Task: estimate the HSE06 on r2SCAN geometries result for a Zn atom (bonded to 3 O and 1 H; to 4 O without the defect; 1.70 Å from the defect) at an O vacancy holding one H (charge -1; as H on metal; the missing O was bonded to 4 Zn; nearest metals Zn at 1.7 Å, Zn at 2.0 Å, Zn at 2.3 Å, Zn at 2.7 Å and Zn at 3.3 Å) in amorphous Ga-Zn-O with Ga:Zn = 1:2 (remark: such values missed their lab check; a learned potential made the glass; it may ionize in a larger cell; metals trap two of the electrons, and in HSE06 such forms are almost never as stable as charge +1; includes a lasting rearrangement of the glass).
Answer: ⁶⁷Zn NMR quadrupolar coupling parameter C_Q 22.4 MHz

Q: What does LAK on r2SCAN geometries give for an In atom (bonded to 6 O; 3.97 Å from the defect) at an O vacancy holding two H (charge 0; as two H on metals; the missing O was bonded to 2 In and 1 Ga; nearest metals Ga at 1.8 Å, In at 2.1 Å, In at 2.5 Å, Ga at 3.0 Å and Zn at 3.0 Å) in amorphous mixed oxide of indium, gallium and zinc in the atomic proportions 2:3:1 (remark: such values missed their lab check, which had only other elements; a learned potential made the glass)?
A: The ¹¹⁵In NMR quadrupolar coupling parameter C_Q is -113 MHz.